Ti4RhPd in P4/mmm, neutral Rh vacancy, 54-atom cell by r²SCAN => average outward movement of the atoms coordinating the defect site -0.073 Å, greatest distance moved by any host atom 0.073 Å
VWTaC3 in P3m1, Cr incorporated on the vanadium sublattice, 1 in 4 by GGA-PBEsol => energy of substitution 1.29 eV
β-MgMoO4, W incorporated on the Mo sublattice (site 2 of 2), 1 in 4 by HSE => unit-cell edge length a 10.32 Å, unit cell dimension b 9.307 Å, lattice parameter c 7.034 Å, mean dopant-site bond length (CN = 4) 1.770 Å, relative change in volume per atom 0.252 %
SrCuGaN in P4/nmm by rev-vdW-DF2 (remark: doubtful: it includes the strain energy of another functional's geometry) => heat of formation -0.51 eV per atom
PdNi5(11-20) in P-6m2, 6.3 Å film by N12 => work function φ 4.28 eV
Ca4PtAu in P4/mmm by HISS => N(E) within ~0.2 eV of EF 0.340 states/eV per atom
GeC3 in P-4m2 by GFN1-xTB (tight binding) => polycrystalline shear modulus in the Voigt-Reuss-Hill approximation 201.1 GPa, VRH Young's modulus 490.5 GPa, polycrystalline Poisson's ratio ν (Hill average) 0.220, speed of sound (longitudinal, polycrystalline) 10.34 km s⁻¹, aggregate shear-wave velocity VS 6.200 km s⁻¹, θD from elastic constants 995.9 K
Rb2Cs2Au8AsP3 in C222 by PET-OMAD-S (machine-learned potential) => heat of formation -0.33 eV per atom
Fe2Ir9Ni in P4/mmm, neutral Ni vacancy defect, 48-atom cell, from the pure elements by r²SCAN (remark: doubtful: the cells may be in different spin or electronic states, so their differences needn't come from the stated change) => E_f -3.61 eV
Ba3In2Ge4(110) in C2/m, 8.4 Å film by PBEsol+D3 => IP 2.78 eV
Ba8Pd4Te3S in C2/m by GGA-PBEsol => heat of formation -1.01 eV per atom
Al5Sb3Te3 in Pmm2 by PBEsol+D3(BJ) => theoretical largest Eg near the Fermi energy 0.745 eV, theoretical HOMO-LUMO gap 0.745 eV
MnCo4Ni4(100) in I4/mmm, 7.4 Å film by HSE => net magnetization 1.66 μB/atom
Sr4HgSn2 in R-3m, Bi incorporated on the Sn sublattice, 1 in 8 by PBEsol+D3(BJ) (remark: doubtful) => total spin magnetic moment of the cell 1 μ_B
Th3P4-type Th3Sb4, neutral H interstitial defect, 28-atom cell by r²SCAN => greatest distance moved by any host atom 0.261 Å
Sc2TeSe in R3m by DFT-LDA (remark: doubtful: it includes the strain energy of another functional's geometry) => heat of formation -1.51 eV per atom
Ta2ZnCl6 in C2/m by DFT-LDA (remark: doubtful: it includes the strain energy of another functional's geometry) => heat of formation -1.27 eV per atom
Ba4SiCl4(001) in C2/m, 9.7 Å film by MS1 (remark: doubtful: it includes the strain energy of another functional's geometry) => surface formation energy 0.11 J m⁻²
Hf5NbRh4(110) in P4/mmm, 7.0 Å film by vdW-DF2 (remark: doubtful) => N(E) within ~0.2 eV of EF 0.977 states/eV per atom
CsKS in Pnma by r²SCAN => conduction-band effective mass 0.31 m_0
TaAs in I4_1md, Cd incorporated on the Ta sublattice, 1 in 18 by MS0 => theoretical HOMO-LUMO gap 0.000 eV
Mn3PtS8 in R-3m, sheet, 1 layer by r²SCAN => mh* (harmonic average over directions) 0.750 m_0, largest atomic spin magnetic moment 3.127 μ_B
SrPt2CuSi2(10-10) in P-3m1, 3.6 Å film by r²SCAN => surface formation energy 1.64 J m⁻²
Ca4Ga2Al(10-11) in R-3m, 8.7 Å film by MS0 (remark: doubtful: it includes the strain energy of another functional's geometry) => surface formation energy 0.80 J m⁻²
CeNiBi in F-43m by GGA-PBEsol => theoretical energy gap 0.00 eV
La3Au8Al3 in P-1, neutral La vacancy (8-fold site), 28-atom cell, from the pure elements by vdW-DF2 (remark: doubtful: it includes the strain energy of another functional's geometry) => E_f 2.40 eV
CoSn4(100) in P4/nbm, 12.4 Å film by OFR2 => work function φ 4.10 eV
Ga4BiSb3S8 in R-3m by PET-OMat-S (machine-learned potential) => bulk modulus K 52 GPa
HfTi3Mo4C8 in P2/m, neutral C vacancy defect (site 1 of 3), 32-atom cell, from the pure elements by HSE (remark: doubtful: it includes the strain energy of another functional's geometry) => E_f -0.46 eV
Ti2Br4ICl in Pm by rVV10 => heat of formation -1.51 eV per atom
Ag2Nb3Se6Te(010) in Amm2, 15.2 Å film by GGA-PBEsol => N(E) within ~0.2 eV of EF 0.214 states/eV per atom
Zr2Ta3Ir in P63/mmc, (10-10) surface, 4.8 Å film by TASK => work function φ 3.31 eV